DFT results

Q: What does DFT-HSE06 give for C on O's site next to Zn on Ga's site in β-Ga2O3 (C2/m)?
A: The spin magnetic moment in the +3 charge state is 0 Bohr magnetons, the spin magnetic moment in the 0 charge state is 1 Bohr magnetons, the spin magnetic moment in the -1 charge state is 0 Bohr magnetons and the spin magnetic moment in the -2 charge state is 1 Bohr magnetons.

Task: estimate the DFT-HSE06 result for the N_O–F_O pair in alpha-alumina (R-3c, rhombohedral).
Answer: spin magnetic moment in the +3 charge state 1 Bohr magnetons, spin magnetic moment in the +2 charge state 0 Bohr magnetons, spin magnetic moment in the +1 charge state 1 Bohr magnetons, spin magnetic moment in the 0 charge state 0 Bohr magnetons and spin magnetic moment in the -2 charge state 0 Bohr magnetons

Q: What does DFT-HSE06 give for the S_O–Ca_Hf pair in monoclinic hafnium oxide (P2_1/c, monoclinic) (remark: the host may rearrange around Ca_Hf–S_O(+6); Ca_Hf–S_O(+6) may not be converged)?
A: The spin magnetic moment in the +6 charge state is 0 Bohr magnetons.

Q: What does DFT-HSE06 give for Ge vacancy in rutile GeO2 (P42/mnm) (remark: the host may rearrange around v_Ge(-1); v_Ge can rearrange into a lower defect)?
A: The spin magnetic moment in the -1 charge state is 1 Bohr magnetons.

Task: estimate the DFT-HSE06 result for Si on Zn's site in wurtzite ZnO (P63mc).
Answer: spin magnetic moment in the +2 charge state 0 Bohr magnetons

Task: estimate the DFT-HSE06 result for Mg on C's site next to interstitial C in C (Fd-3m) (remark: Mg_C–C_i(+1) has rearranged away from the named sites).
Answer: spin magnetic moment in the +1 charge state 1 Bohr magnetons

Task: estimate the DFT-HSE06 result for the V_Mo–Ta_Mo pair in 2H-molybdenum disulfide (P6_3/mmc, hexagonal) (remark: another spin is within 0.1 eV).
Answer: spin magnetic moment in the 0 charge state 1 Bohr magnetons, spin magnetic moment in the -1 charge state 0 Bohr magnetons and spin magnetic moment in the -2 charge state 1 Bohr magnetons

Task: estimate the DFT-HSE06 result for the V_Ga–Zn_Ga pair in zincblende gallium antimonide.
Answer: spin magnetic moment in the -3 charge state 1 Bohr magnetons and spin magnetic moment in the -4 charge state 0 Bohr magnetons

Task: estimate the DFT-HSE06 result for S on P's site next to interstitial H in zinc-blende GaP (F-43m).
Answer: spin magnetic moment in the +2 charge state 0 Bohr magnetons and spin magnetic moment in the 0 charge state 0 Bohr magnetons

Task: estimate the DFT-HSE06 result for Be on Al's site next to a vacancy of Al in wurtzite AlN (P63mc) (remark: Be_Al–v_Al(-4) may not be converged; Be_Al–v_Al can rearrange into a lower defect).
Answer: spin magnetic moment in the -4 charge state 0 Bohr magnetons

Task: estimate the DFT-HSE06 result for the Zn_In–Mg_In pair in bixbyite indium oxide.
Answer: spin magnetic moment in the 0 charge state 0 Bohr magnetons and spin magnetic moment in the -2 charge state 0 Bohr magnetons

Task: estimate the DFT-HSE06 result for Sr on La's site next to a vacancy of Al in rhombohedral LaAlO3 (R-3c) (remark: the host may rearrange around Sr_La–v_Al(+1); a lower state of Sr_La–v_Al(+1) may be missing).
Answer: spin magnetic moment in the +1 charge state 1 Bohr magnetons